We ran optB86b-vdW on Zr4NbC5 (zirconium niobium carbide) (I4/mmm) and found that its DOS near EF (about ±0.4 eV) is 0.232 states/eV per atom.
When Bi-site As in Zr6CuBi2 intermetallic (P31m) (substituted fraction x = 1/6) is calculated with HSE06, the DOS near EF (about ±0.4 eV) is 0.588 states/eV per atom.
We ran MVS on Cu2Al3 (P-3m1) and found that its DOS near EF (about ±0.4 eV) is 0.213 states/eV per atom.
We ran HSE06 on Zr3S (zirconium sulfide) (Cmcm) and found that its DOS near EF (about ±0.4 eV) is 0.458 states/eV per atom.
We ran PBEsol on Rh-site Pt (4-fold site) in La2Rh3CuAl4 intermetallic (P-4m2) (substituted fraction x = 1/12) and found that its DOS near EF (about ±0.4 eV) is 0.734 states/eV per atom.
We ran HSE06 on Ca3Cu2Mn2Sb4 (calcium copper manganese antimonide) (P-3m1) and found that its DOS near EF (about ±0.4 eV) is 0.067 states/eV per atom and its highest spin moment of any atom is 4.374 Bohr magnetons.
When a neutral Ca-on-Ag antisite (next to 5 Ag, 3 Ca and 4 Zn) in Ca2Ag5Zn5 (Pmmm) (24-atom cell) is calculated with MS1, the DOS near EF (about ±0.4 eV) is 0.403 states/eV per atom.
We ran PBEsol on neutral Cu on the Ru site in RuCu3Zn4 intermetallic (P4/mmm) (32-site supercell) and found that its DOS near EF (about ±0.4 eV) is 0.368 states/eV per atom.
We ran PBEsol on a neutral Ag-on-In antisite in Mg9AgIn2 (P4/mmm) (48-atom cell) and found that its DOS near EF (about ±0.4 eV) is 0.415 states/eV per atom.
We ran LDA on FeRh5Pt4 (P4/mmm) (remark: not the ground state) and found that its DOS near EF (about ±0.4 eV) is 1.573 states/eV per atom, its highest spin moment of any atom is 0.000 Bohr magnetons and its spin polarization near EF is 4.47 %.
When RuRhCoNi2 intermetallic (Cm) is calculated with r²SCAN+rVV10, the DOS near EF (about ±0.4 eV) is 1.134 states/eV per atom, the spin polarization near EF is -20.44 % and the highest spin moment of any atom is 2.070 Bohr magnetons.
We ran HSE12 on a neutral B interstitial defect in Ru2CuAl3 intermetallic (P4/nmm) (24-site supercell) and found that its DOS near EF (about ±0.4 eV) is 0.238 states/eV per atom.
When Fe4GaSn2Ge (iron gallium tin germanide) (I4mm) is calculated with r2SCAN, the DOS near EF (about ±0.4 eV) is 0.542 states/eV per atom.
When NbMo5Ir2 intermetallic (P-4m2) is calculated with HISS, the DOS near EF (about ±0.4 eV) is 0.750 states/eV per atom.
When Ir2ZnAl intermetallic (P4/mmm) is calculated with r²SCAN+D3(BJ)-ATM, the DOS near EF (about ±0.4 eV) is 0.266 states/eV per atom.
When In-site Pb in WIr2In intermetallic (P4/mmm) (substituted fraction x = 1/8) is calculated with HSE06, the DOS near EF (about ±0.4 eV) is 0.367 states/eV per atom.